Calculated properties

Q: What does r2SCAN give for a Zn atom (bonded to 5 O; 3.81 Å from the defect) at an O vacancy holding two H (charge +2; as one H on metal and a hydroxyl; the missing O was bonded to 3 Ga and 1 Zn; nearest metals Ga at 1.8 Å, Ga at 2.0 Å, Ga at 2.4 Å, Zn at 2.7 Å and Ga at 3.5 Å) in amorphous mixed oxide of indium, gallium and zinc in the atomic proportions 1:4:1 (remark: not checked against measurements; a learned potential made the glass; without the cell's charged background, about 0.2 eV higher per unit of positive charge; with the core hole its sign may differ)?
A: The initial-state Zn 1s binding-energy shift (relative to its element's mean in the defect-free film) is -0.15 eV and the initial-state Zn 1s binding-energy shift (relative to the same atom without the defect) is -0.14 eV.

Q: What does r2SCAN give for a Zn atom (bonded to 4 O; 2.54 Å from the defect) at interstitial H (charge +1; as a hydroxyl; nearest metals Zn at 2.3 Å, Zn at 2.4 Å, Zn at 2.5 Å, Zn at 2.5 Å and Zn at 2.8 Å) in amorphous oxide of In and Zn in the atomic ratio 1:5 (remark: not checked against measurements; a learned potential made the glass; without the cell's charged background, about 0.2 eV higher per unit of positive charge; with the core hole its sign may differ)?
A: The initial-state Zn 1s binding-energy shift (relative to its element's mean in the defect-free film) is 0.20 eV and the initial-state Zn 1s binding-energy shift (relative to the same atom without the defect) is 0.23 eV.

Task: estimate the r2SCAN result for a Zn atom (bonded to 5 O; 2.62 Å from the defect) at an O vacancy (charge +2; the missing O was bonded to 4 Zn; nearest metals Zn at 2.2 Å, Zn at 2.6 Å, Zn at 2.8 Å, Ga at 3.1 Å and Zn at 3.3 Å) in amorphous oxide of Ga and Zn in the atomic ratio 1:2 (remark: not checked against measurements; a learned potential made the glass; includes a lasting rearrangement of the glass; without the cell's charged background, about 0.2 eV higher per unit of positive charge; with the core hole its sign may differ).
Answer: initial-state Zn 1s binding-energy shift (relative to its element's mean in the defect-free film) 0.53 eV and initial-state Zn 1s binding-energy shift (relative to the same atom without the defect) 0.21 eV

Q: What does r2SCAN give for a Zn atom (bonded to 3 O; to 4 O without the defect; 1.61 Å from the defect) at an O vacancy (charge 0; the missing O was bonded to 1 Ga and 3 Zn; nearest metals Zn at 1.6 Å, Ga at 1.6 Å, Zn at 1.8 Å, Ga at 3.0 Å and Zn at 3.0 Å) in amorphous oxide of Ga and Zn in the atomic ratio 1:1 (remark: not checked against measurements; a learned potential made the glass; with the core hole its sign may differ)?
A: The initial-state Zn 1s binding-energy shift (relative to its element's mean in the defect-free film) is 0.83 eV and the initial-state Zn 1s binding-energy shift (relative to the same atom without the defect) is 0.72 eV.

Q: What does r2SCAN give for a Zn atom (bonded to 4 O; 3.39 Å from the defect) at interstitial H (charge -1; as H on metal; nearest metals Zn at 1.6 Å, Zn at 1.7 Å, Ga at 3.3 Å, Zn at 3.4 Å and Zn at 3.5 Å) in amorphous oxide of Ga and Zn in the atomic ratio 1:5 (remark: not checked against measurements; a learned potential made the glass; usually not the lowest form at this charge; includes a lasting rearrangement of the glass; without the cell's charged background, about 0.2 eV higher per unit of positive charge; with the core hole its sign may differ)?
A: The initial-state Zn 1s binding-energy shift (relative to its element's mean in the defect-free film) is -0.26 eV and the initial-state Zn 1s binding-energy shift (relative to the same atom without the defect) is 0.08 eV.

Q: What does r2SCAN give for a Zn atom (bonded to 4 O; 3.56 Å from the defect) at interstitial H (charge -1; as H on metal; nearest metals Ga at 1.7 Å, Zn at 1.7 Å, Zn at 2.7 Å, Ga at 3.3 Å and Ga at 3.3 Å) in a-InGaZnO4 (remark: not checked against measurements; a learned potential made the glass; usually not the lowest form at this charge; includes a lasting rearrangement of the glass; without the cell's charged background, about 0.2 eV higher per unit of positive charge; with the core hole its sign may differ)?
A: The initial-state Zn 1s binding-energy shift (relative to its element's mean in the defect-free film) is -0.09 eV and the initial-state Zn 1s binding-energy shift (relative to the same atom without the defect) is 0.07 eV.

Task: estimate the r2SCAN result for a Zn atom (neighbours O at 1.94, 1.96, 2.06 and 2.10 Å; nearest metal Zn at 2.93 Å; 3.77 Å from the defect) at interstitial H (charge +1; as a hydroxyl; nearest metals Zn at 2.4 Å, In at 2.5 Å, Zn at 2.5 Å, In at 2.9 Å and Zn at 3.1 Å) in amorphous In-Zn oxide (In:Zn = 2:1) (remark: not checked against measurements; a learned potential made the glass; without the cell's charged background, about 0.2 eV higher per unit of positive charge; with the core hole its sign may differ).
Answer: initial-state Zn 1s binding-energy shift (relative to its element's mean in the defect-free film) 0.26 eV and initial-state Zn 1s binding-energy shift (relative to the same atom without the defect) 0.44 eV

Q: What does r2SCAN give for a Zn atom (bonded to 4 O; 3.50 Å from the defect) at interstitial H (charge -1; as H on metal; nearest metals Ga at 1.7 Å, In at 2.1 Å, Zn at 3.5 Å, Ga at 3.6 Å and Ga at 3.8 Å) in amorphous mixed oxide of indium, gallium and zinc in the atomic proportions 1:2:1 (remark: not checked against measurements; a learned potential made the glass; usually not the lowest form at this charge; includes a lasting rearrangement of the glass; without the cell's charged background, about 0.2 eV higher per unit of positive charge; with the core hole its sign may differ)?
A: The initial-state Zn 1s binding-energy shift (relative to its element's mean in the defect-free film) is -0.52 eV and the initial-state Zn 1s binding-energy shift (relative to the same atom without the defect) is -0.30 eV.

Q: What does r2SCAN give for a Zn atom (bonded to 4 O; 2.07 Å from the defect) at an O vacancy (charge +2; the missing O was bonded to 4 Zn; nearest metals Zn at 2.0 Å, Zn at 2.1 Å, Zn at 2.1 Å, Zn at 2.3 Å and Ga at 3.3 Å) in amorphous mixed oxide of indium, gallium and zinc in the atomic proportions 5:1:6 (remark: not checked against measurements; a learned potential made the glass; without the cell's charged background, about 0.2 eV higher per unit of positive charge; with the core hole its sign may differ)?
A: The initial-state Zn 1s binding-energy shift (relative to its element's mean in the defect-free film) is 0.69 eV and the initial-state Zn 1s binding-energy shift (relative to the same atom without the defect) is 0.27 eV.

Q: What does r2SCAN give for a Zn atom (bonded to 4 O; 3.48 Å from the defect) at interstitial H (charge -1; as H on metal; nearest metals Zn at 1.6 Å, Zn at 1.7 Å, Zn at 2.7 Å, In at 2.9 Å and Zn at 3.2 Å) in amorphous In-Zn oxide (In:Zn = 1:3) (remark: not checked against measurements; a learned potential made the glass; usually not the lowest form at this charge; includes a lasting rearrangement of the glass; without the cell's charged background, about 0.2 eV higher per unit of positive charge; with the core hole its sign may differ)?
A: The initial-state Zn 1s binding-energy shift (relative to its element's mean in the defect-free film) is 0.29 eV and the initial-state Zn 1s binding-energy shift (relative to the same atom without the defect) is 0.16 eV.

Q: What does r2SCAN give for a Zn atom (bonded to 5 O; 3.15 Å from the defect) at an O vacancy holding one H (charge -1; as H on metal; the missing O was bonded to 3 In and 1 Zn; nearest metals In at 2.0 Å, In at 2.0 Å, Zn at 2.3 Å, In at 2.7 Å and Zn at 3.2 Å) in amorphous mixed oxide of indium, gallium and zinc in the atomic proportions 4:2:3 (remark: not checked against measurements; a learned potential made the glass; it may ionize in a larger cell; metals trap two of the electrons, and in HSE06 such forms are almost never as stable as charge +1; without the cell's charged background, about 0.2 eV higher per unit of positive charge; with the core hole its sign may differ)?
A: The initial-state Zn 1s binding-energy shift (relative to its element's mean in the defect-free film) is -0.31 eV and the initial-state Zn 1s binding-energy shift (relative to the same atom without the defect) is -0.02 eV.

Task: estimate the r2SCAN result for a Zn atom (bonded to 4 O; 3.81 Å from the defect) at an O vacancy (charge +2; the missing O was bonded to 1 Ga and 3 Zn; nearest metals Zn at 1.7 Å, Zn at 2.4 Å, Ga at 2.4 Å, Zn at 3.0 Å and Ga at 3.3 Å) in amorphous mixed oxide of indium, gallium and zinc in the atomic proportions 1:1:2 (remark: not checked against measurements; a learned potential made the glass; includes a lasting rearrangement of the glass; without the cell's charged background, about 0.2 eV higher per unit of positive charge; with the core hole its sign may differ).
Answer: initial-state Zn 1s binding-energy shift (relative to its element's mean in the defect-free film) 0.10 eV and initial-state Zn 1s binding-energy shift (relative to the same atom without the defect) -0.42 eV